First-principles data

| compound | case | method | remark | zinc-67 isotropic hyperfine constant [MHz] | ⁶⁷Zn hyperfine coupling A_xx (smallest-magnitude principal value) [MHz] | ⁶⁷Zn hyperfine principal value (intermediate in magnitude) [MHz] | principal ⁶⁷Zn HFCC (largest in magnitude) [MHz] |
|---|---|---|---|---|---|---|---|
| gallium zinc oxide (amorphous, 1 Ga per 5 Zn) | Zn atom (neighbours O at 1.89, 1.94 and 2.03 Å; nearest metal Zn at 2.83 Å; 1.94 Å from the defect) at an O vacancy (charge +1; the missing O was bonded to 1 Ga and 2 Zn; nearest metals Ga at 1.8 Å, Zn at 1.9 Å, Zn at 2.0 Å, Zn at 3.2 Å and Ga at 3.2 Å) | r²SCAN | not checked against measurements; a learned potential made the glass; the isotropic part lacks core polarization; this form is never the stable one in HSE06 | 120 | 112 | 114 | 133 |